Simulation summary

HSE06 gives Zr3Pd4P2As2 (space group I-42m) a computed energy gap of 0.76 eV.
HSE06 gives Zn$_2$SnO$_4$ (space group Cmmm, orthorhombic) a computed energy gap of 2.48 eV.
HSE06 predicts that the (10-11) surface of hexagonal diamond Si (space group P63/mmc) (10.3 Å film, hydrogen-capped) has a computed energy gap of 1.43 eV. Experimentally, bulk Si (4H, P63/mmc) has an optical gap of 1.2 eV (single crystal).
HSE06 gives the (100) surface of Ba2Sr3Pd (space group Immm) (11.0 Å film) a computed energy gap of 0.00 eV.
r2SCAN gives delta-TiCu a computed energy gap of 0.00 eV.
PBEsol gives Li$_{12}$Bi$_3$Sb (space group Imm2, orthorhombic) a computed energy gap of 0.34 eV.
rMS-RPBEl gives the (110) surface of TaPtAl (space group F-43m) (14.9 Å film) a computed energy gap of 0.00 eV.
DD-r²SCANH predicts that scheelite-type SrMoO4 (space group I41/a) has a computed energy gap of 6.44 eV.
HSE06 predicts that ordered Hg$_2$NI$_{0.25}$Cl$_{0.75}$ (space group P$\bar{3}$m1, trigonal) has a computed energy gap of 1.95 eV.
HSE06 gives Ca$_4$Ag$_3$AuPb$_8$ (space group I$\bar{4}$2m, tetragonal) a computed energy gap of 0.00 eV.
HSE06 predicts that Lu$_8$O$_8$H$_5$F$_3$ (space group R3m, rhombohedral) has a computed energy gap of 5.13 eV.
sX-LDA predicts that the (001) surface plane of K$_2$NiF$_4$ (space group I4/mmm, tetragonal) (slab thickness = 13.0 Å) (remark: not the ground state) has a computed energy gap of 7.18 eV.